Calculated properties

ωB97X-D3(BJ) gives gaseous IrS⁺ (quintet, cation of: iridium monosulfide) a r(Ir-S) of 2.077 Å.